First-principles data

PBEsol on HSE06 geometries run on monoclinic ZrO2 (P21/c), Ga on Zr's site next to Ti on Zr's site, charge 0, spin 1/2, about C1 symmetry, nucleus: Ti with 7 O at 1.85 to 2.48 Å, part of the defect, 1.96 Å from the atom with the most spin (remark: a lower, rearranged state exists) finished: net spin on the atom (in its Voronoi cell) = -0.029 electrons
r2SCAN meta-GGA run on Au grain-boundary diffusion in the Σ = 11 (113)[1-10] symmetric tilt GB of FCC Cu (remark: this method missed its lab check) finished: migration barrier of the pair of substitutional Au and a vacancy on Cu sites (along [1-10]) = 0.52 eV, migration barrier of the pair of substitutional Au and a vacancy on Cu sites (along [33-2]) = 1.01 eV
rev-vdW-DF2 run on CHC(O)CO adsorbed on the Ir(100) surface (remark: this method missed its lab check) finished: formation energy (against CH4(g), H2O(g) and H2(g)) = 3.88 eV
RPBE on r2SCAN geometries run on cubic HfC (Fm-3m, cubic), antimony diffusion by exchange with a vacancy, on C's site, paired with a vacancy of C (remark: not checked against measurements; activation energies built on it missed their lab check) finished: migration barrier (in all three dimensions) = 3.61 eV, top of the highest hop in which the guest moves (above the lowest guest-vacancy pair) = 3.19 eV
HSE06 on r2SCAN geometries run on amorphous In-Ga-Zn oxide (In:Ga:Zn = 4:1:1), O atom (bonded to 1 In, 1 Ga and 1 Zn at 1.82 to 2.10 Å), defect-free, quenched sample 5 (remark: such values missed their lab check; a learned potential made the glass) finished: quadrupole coupling C_Q of ¹⁷O = 4.86 MHz
r2SCAN+rVV10 run on hydroxylated (101) face of α-cristobalite SiO2 with 4.9 OH nm⁻² present as single silanols, band of the rock of CH3 bonded to C (mixed with the C-C stretch of CH3 bonded to C; rock of CH2 bonded to C and N; the 2nd highest in wavenumber of 7 such; 6 modes per cell) at the reacting site after the step O-H* + Hf(NEt2)4 → O-Hf(NEt2)3* + HNEt2, 1.6 nm² cell (remark: not checked against measurements; the product may have lower forms) finished: infrared intensity (per cell, field normal to the surface) = 57 km/mol
PBEsol on HSE06 geometries run on 4H-SiC (P63mc, hexagonal), substitutional molybdenum on the silicon site (Mo_Si), 4H polytype, charge 0, spin 1, on the quasi-cubic site of Si, about C3v symmetry, nucleus: C with 3 Si at 1.87 Å and 1 Mo at 2.07 Å, 2.07 Å from the atom with the most spin finished: isotropic ¹³C hyperfine coupling a = -11.3 MHz, axial ¹³C hyperfine coupling b (A∥ = a + 2b) = -0.23 MHz, net spin on the atom (in its Voronoi cell) = 0.052 electrons
rev-vdW-DF2 run on *CH3CH2CH2 → *CH3CHCH2 + *H on NiAl(100) (Al-terminated) (remark: the barrier may be too low, as DFT didn't follow the whole path) finished: C-H distance in the transition state (breaking bond) = 2.02 Å, magnitude of the transition state's imaginary frequency (rigid slab) = 256 cm-1, net Bader charge on the adsorbate in the transition state = -0.88 e, zero-point correction to the forward barrier = -0.16 eV